Crystal  Space group  Theory  Result
tetragonal Zn4AsNBr2  I-4  DFT-r2SCAN  electron mass (in the ab plane) 0.18 m_e; electron mass (along c) 0.19 m_e
monoclinic TlCdFeCl5  C2/c  r2SCAN+U+rVV10  electron mass (normal to the ab plane) 23 m_e; electron mass (along a) 48 m_e